Simulation summary

SrMgZnBi2 (P3m1) by HSE06+D3 -> magnetization M 0.0 μ_B/atom
AlCu3K3F12 (R-3m) by r²SCAN -> magnetization M 0.0 μ_B/atom
CdB2S4 (I-4) by PBE -> magnetization M 0.0 μ_B/atom
BeZn2MgTe4 (Pc) by r2SCAN+rVV10 -> magnetization M 0.0 μ_B/atom